DFT results

Cu4Al in P213; rev-vdW-DF2; average volume per atom 12.4 A^3/atom
a rearranged form of amorphous Ta2O5 with OH, after adsorbing 4.7 HF per nm², 1.27 nm² cell; r2SCAN+rVV10 (remark: a rebuilt layer, which a real surface needn't reach; one patch of a glass that a learned potential made); initial mean Bader charge of surface O later bonded to 1 added H -1.20 e; mean net atomic charge (Bader) after modification, surface O with 1 added H neighbours -1.23 e; average initial length of the O–Ta back bonds left unbroken by the modification, for surface O atoms that bond to 1 added H 1.963 Å; average length of the unbroken O–Ta back bonds after surface modification, for surface O atoms with 1 added H attached 2.070 Å
free-standing (011) slab of monoclinic (P21/c) ZrO2 with 8 cation layers, with 1 HF taken up on each face per 38 Å² cell; PBEsol on r2SCAN+rVV10 geometries (remark: not checked against measurements; sensitive to the arrangement of H); magnitude of the vacuum potential step across the slab 0.00 eV
gas-phase dissociation SbEt → Sb + C2H5; PBE0-D3(BJ)//ωB97X-D3(BJ) (remark: not checked against measurements); BDE at 0 K 1.93 eV